{"compound": "orthorhombic BaBr2(100) grown on cubic RuGe(100)", "method": "r2SCAN+rVV10", "work of separation [J/m²]": 0.74, "shortest distance across [Å]": 2.55, "interface dipole [eV]": 0.01}
{"compound": "Mg(0001) on RuO2(110) (rutile structure)", "method": "r2SCAN+rVV10", "remark": "this method failed its lab check", "work of separation [J/m²]": 3.28, "work of adhesion (at most twice the metal's surface energy) [J/m²]": 1.33, "contact angle [degrees]": 0}
{"compound": "tetragonal TiAl(101) grown on rhombohedral Bi2Te3(0001)", "method": "r2SCAN+rVV10", "remark": "this method failed a lab check: work of separation", "work of separation [J/m²]": 1.25}
{"compound": "Ir(001) on ScN(001) (rock salt structure)", "method": "r2SCAN+rVV10", "spacing [Å]": 2.29}